LAK on r2SCAN geometries gives a Ga atom (neighbours O at 1.79, 1.84, 1.87 and 1.92 Å; nearest metal Ga at 3.16 Å; 2.33 Å from the defect) at interstitial H (charge +1; as a hydroxyl; nearest metals Ga at 2.3 Å, In at 2.7 Å, In at 2.8 Å, Ga at 2.8 Å and In at 3.0 Å) in amorphous InGaZnO4 (a-InGaZnO4) (remark: such values missed their lab check; a learned potential made the glass; the sign means little, as η is near 1) a nuclear quadrupole coupling constant C_Q of ⁷¹Ga of -17.3 MHz and a quadrupolar asymmetry of 0.98.